DFT results

Task: estimate the PBEsol on r2SCAN+rVV10 geometries result for an isolated HfO<sub>2</sub>(111) slab of 2 cation planes constructed from the rhombohedral R3 phase (5.1 × 5.1 × 5.1 Å cell setting, bare surfaces identified by the as-cleaved polarization direction) (remark: not checked against measurements).
Answer: parent-crystal ΔE vs. bulk monoclinic (P21/c) 192.5 meV per cation

Task: estimate the one-shot HSE06 on r2SCAN+rVV10 orbitals and geometries result for a t-ZrO<sub>2</sub> (001) slab in vacuum (P42/nmc, 2 cation layers) (indexed with a = 3.6 Å, b = 3.6 Å, c = 5.2 Å, 2 × (O → 2 F) per 26 Å² surface cell on each side) (remark: not checked against measurements).
Answer: parent-crystal ΔE vs. bulk monoclinic (P21/c) 96.6 meV per cation

Task: estimate the HSE06 on r2SCAN+rVV10 geometries result for an unsupported 6-cation-layer (001) slab cleaved from ferroelectric o-Hf<sub>0.5</sub>Zr<sub>0.5</sub>O<sub>2</sub> (Pca21) (1 O²⁻ per 53 Å² in excess on the positive surface with an equal deficit on the negative surface, 1×2 cell, Hf and Zr occupying alternate planes, polar along c) (remark: not checked against measurements).
Answer: parent-crystal ΔE vs. bulk monoclinic (P21/c) 67.1 meV per cation